r2SCAN+D3(BJ)-ATM predicts that a neutral beryllium interstitial in tetragonal BeAgVO4 in I-4 (pure-element reservoirs, 35-atom supercell) has a defect formation energy of -0.58 eV. r²SCAN predicts that a neutral La vacancy in La2CrIr3P4 in P-4m2 (30-atom cell, from the pure elements) (remark: not the ground state) has a defect formation energy of 5.01 eV. r²SCAN gives a neutral As vacancy (site 2 of 2) in TaNbAsP in Pc (32-atom cell, from the pure elements) a defect formation energy of 3.97 eV. r²SCAN predicts that a neutral Sr vacancy in SrMg8Zn4 in I4/mmm (52-atom cell, from the pure elements) has a defect formation energy of 2.13 eV. r2SCAN+SOC predicts that a neutral missing arsenic atom (site 1 of 2) in monoclinic In2Ga2PAs3 in C2 (pure-element reservoirs, 32-atom supercell) (remark: doubtful: it includes the strain energy of another functional's geometry) has a defect formation energy of 3.02 eV. MACE-MPA-0 (machine-learned potential) gives a neutral Pd vacancy (site 2 of 4) in Pd9AgZn2 in P4/mmm (48-atom cell, from the pure elements) a defect formation energy of 1.13 eV. HSE06 predicts that a neutral scandium interstitial in trigonal ScPbIO6 in P312 (pure-element reservoirs, 27-atom supercell) (remark: doubtful: it includes the strain energy of another functional's geometry) has a defect formation energy of -4.84 eV. optB86b-vdW predicts that a neutral missing lead atom (site 1 of 3) in orthorhombic Pb5Se3Te2 in Immm (pure-element reservoirs, 30-atom supercell) (remark: doubtful: it includes the strain energy of another functional's geometry) has a defect formation energy of 2.24 eV. GGA-PBEsol gives a neutral missing aluminum atom (next to 4 Ag, 6 Al and 2 Cu) in monoclinic Ag3Cu2Al5 in Cm (pure-element reservoirs, 30-atom supercell) (remark: doubtful) a defect formation energy of 0.36 eV. r2SCAN+D4 predicts that a neutral tellurium interstitial in rhombohedral CsLuTe2 in R-3m (pure-element reservoirs, 28-atom supercell) has a defect formation energy of 1.78 eV. GGA-PBEsol predicts that a neutral missing gallium atom in rock-salt GaP (32-atom supercell, Ga-rich conditions) has a defect formation energy of 1.74 eV. MACE-MPA-0+D3(BJ) (machine-learned potential) gives a neutral Hg vacancy in NaBaHgSb in F-43m (32-atom cell, from the pure elements) a defect formation energy of 0.52 eV. r²SCAN predicts that a neutral C-on-S antisite in Y4CNS2 in P-3m1 (32-atom cell, from the pure elements) (remark: doubtful) has a defect formation energy of 4.99 eV. LDA gives a neutral missing sulfur atom (site 1 of 2) in trigonal Pt3S2Se2Te2 in P3m1 (pure-element reservoirs, 36-atom supercell) (remark: doubtful: it includes the strain energy of another functional's geometry) a defect formation energy of 1.83 eV. r2SCAN+rVV10 gives neutral oxygen at an interstitial site in monoclinic Tl4ZrTe4 in C2/m (pure-element reservoirs, 27-atom supercell) a defect formation energy of -2.09 eV. GGA-PBEsol predicts that a neutral Ca vacancy (2-fold site) in Ca4Ir in Pm-3m (40-atom cell, Ca-rich) (remark: doubtful) has a defect formation energy of -0.31 eV.